HSE06 hybrid DFT run on Mg2Ta2Ti in I4/mmm finished: formation energy = 0.16 eV per atom
LDA+U run on NiCN2 (nickel carbodiimide) in P-6m2, 4 GPa finished: magnetic moment = 0.00 μB per atom
r2SCAN-L run on Cu3Ga in Fm-3m finished: density of states within about 0.2 eV of the Fermi level = 0.271 states/eV per atom, mean Fermi velocity = 11.68 10⁵ m/s
r2SCAN meta-GGA run on CsAgF2 in R-3m finished: electron effective mass = 0.96 electron masses
BEEF-vdW run on YPt2Cu in I4/mmm (remark: without LO-TO splitting) finished: highest zone-center phonon = 189 cm⁻¹
r2SCAN meta-GGA run on Cd3STe2 in P-3m1 finished: density = 6.802 g/cm³, mean distance to the nearest neighbour = 2.910 Å, lattice constant a = 4.148 Å, lattice constant c = 10.23 Å, mean distance from the Cd site to its 6 nearest neighbours = 2.943 Å
PET-OMat-S (machine-learned potential) run on Sn3C2Si3 in P3m1 finished: formation energy = 0.22 eV per atom
r2SCAN+SOC run on Sb4SeTe5 in R-3m (remark: doubtful: the gap is so narrow that the bands may be crossed or inverted) finished: calculated smallest direct gap = 0.103 eV
PET-OMAD-S (machine-learned potential) run on HfZr3Cu2 in P4mm finished: elastic constant C44 = 59.84 GPa, Poisson's ratio (Hill average) = 0.339, longitudinal speed of sound in a polycrystal = 4.292 km/s, transverse speed of sound in a polycrystal = 2.118 km/s, elastic Debye temperature = 267.2 K
r2SCAN meta-GGA run on Ga7As4Sb3 in R3m (remark: without LO-TO splitting) finished: highest zone-center phonon = 263 cm⁻¹
r2SCAN0 run on Ba2MgS2BrCl in I4mm finished: energy of mixing from Ba2MgS2Br2 and Ba2MgS2Cl2 in the I4/mmm structure = 1.497 meV/atom
DFT (PBEsol) run on CaLu2S3 in P-3m1 finished: lattice constant a = 3.820 Å, lattice constant c = 9.383 Å, density = 6.810 g/cm³, mean distance to the nearest neighbour = 2.683 Å
r2SCAN meta-GGA run on Cs2RbKI4 in Cmmm (remark: doubtful) finished: hole mass (harmonic mean over directions) = 1.226 m_e
r2SCAN+SOC run on Ca4S3Se in P4/mmm, 1 GPa finished: calculated band gap = 2.55 eV
B1WC run on NbOClBr2 in C2 finished: calculated band gap = 3.15 eV
SCAN+rVV10 run on PdTa2S4Se2 in C2/m finished: formation energy = -0.92 eV per atom
MACE-MPA-0 (machine-learned potential) run on BaCa2O3 in Immm finished: shear modulus (Hill average) = 40.01 GPa, Young's modulus (Hill average) = 102.6 GPa, Poisson's ratio (Hill average) = 0.282, longitudinal speed of sound in a polycrystal = 5.604 km/s, transverse speed of sound in a polycrystal = 3.085 km/s, elastic Debye temperature = 394.5 K
GW (G0W0 from HSE06) run on 1T-tin diselenide, uniaxial [1-100] strain of +2.25%, laterally clamped finished: calculated smallest direct gap = 1.898 eV; vs measured: unstrained SnSe2 (CdI2 type (C6), P-3m1): smallest direct gap = 1.62 eV (direct transition, optical absorption)
r2SCAN meta-GGA run on AgInSn in Ima2 finished: volume = 23.0 Å³ per atom
DFT (PBEsol) run on Sn3C in R-3m finished: density of states within about 0.2 eV of the Fermi level = 0.393 states/eV per atom, Drude plasma energy (mean over directions) = 7.705 eV, Drude plasma energy (in the basal plane) = 8.134 eV, Drude plasma energy (along c) = 6.764 eV, resistivity times mean free path, ρλ (mean over directions) = 9.694 10⁻¹⁶ Ω m², resistivity times mean free path, ρλ (in the basal plane) = 9.097 10⁻¹⁶ Ω m²
TM run on ScZrRhCu in F-43m, 12 GPa finished: volume = 15.8 Å³ per atom
rVV10 run on ZnAt2 in P42/nmc finished: bulk modulus = 19 GPa
r2SCAN meta-GGA run on CoAg7 in I4/mmm, on the lattice of CoPd7 finished: lowest optical phonon at the zone centre (negative if imaginary) = 102.8 cm⁻¹
SevenNet-0 (machine-learned potential) run on LaAgSeS in P3m1 finished: lowest optical phonon at the zone centre (negative if imaginary) = 17.08 cm⁻¹